- IrCu11 in P-62m, +1.5% biaxial strain in the (11-20) plane: r²SCAN D(E) averaged from about 0.4 eV below to about 0.4 eV above E$_{F}$ 0.407 states/eV per atom, elastic strain energy 3.377 meV/atom, ⟨σ$_{∥}$⟩ (tension positive) 3.411 GPa
- MgSc$_{4}$Al$_{5}$ in P4/mmm, no. 123: PET-MAD-S 1.6 (machine-learned potential) volume 19.3 Å3/atom
- EuPt in P6$_{3}$/mmc, no. 194: PBEsol+U+SOC D(E) averaged from about 0.2 eV below to about 0.2 eV above E$_{F}$ 0.399 states/eV per atom, maximum local spin moment 6.704 μB, magnitude of the largest atomic orbital magnetic moment 0.066 μB
- Na$_{3}$TeF in Pm$\bar{3}$m, no. 221, +0.5% biaxial strain in the (001) plane: LDA elastic strain energy 0.247 meV/atom, ⟨σ$_{∥}$⟩ (tension positive) 0.413 GPa
- SiSe in Fm$\bar{3}$m, no. 225: r²SCAN+rVV10 E − E(Cmc21) 457.0 meV/atom
- C$_{14}$H$_{14}$N$_{4}$Se$_{6}$ in P$\bar{1}$, no. 2: r²SCAN+D3(BJ) formation energy per atom 0.04 eV atom⁻¹
- C$_{7}$H$_{4}$Br$_{2}$O in P2$_{1}$/m, no. 11, +3% biaxial strain in the (010) plane: r²SCAN computed E$_{g}$ 2.26 eV
- Cs$_{2}$N$_{3}$I in P4/mbm, no. 127: r²SCAN volume 30.6 Å3/atom